First-principles data

compound & symmetry & system & functional & remark & result \\
\hline
CaGeO₃ & C2/c & (001) surface, film thickness 8.0 Å & GGA-PBEsol & - & CBM depth below vacuum 3.70 eV \\
Zr₃TiO₈ & Fmm2 & Bi_{Zr} defect (4-fold site), 1/6 substitution & MVS & - & total spin magnetic moment of the cell 0.999 Bohr magnetons; maximum site-projected spin moment 0.245 Bohr magnetons \\
Co₄Ni₃ & P6₃/m & (0001) surface, film thickness 5.9 Å & HSE & doubtful & E_vac − EF 4.15 eV \\
ScZrIrAg & F-43m & neutral Zr-on-Ag antisite, 32-atom cell, from the pure elements & PET-OMAD-S (machine-learned potential) & - & formation energy 0.55 eV \\
AgAl & Fd3̄m & (001) surface, film thickness 4.0 Å & LDA & - & surface energy per unit area 1.26 J m-2 \\
beta-B₃Si & - & Fe_{Si} defect (site 1 of 2), 1/8 substitution & HSE & - & cell parameter a 8.405 Å; b-axis length 12.57 Å; unit cell dimension c 6.163 Å; mean distance between the dopant and its 2 nearest neighbours 2.107 Å; atomic volume change ΔΩ/Ω0 0.553 % \\
Cs₃NaTe₄ & Immm & (010) surface, film thickness 6.5 Å & HSE & - & calculated energy gap 1.83 eV \\
BaAl₂Po₄ & I422 & - & r²SCAN & - & B0 23 GPa \\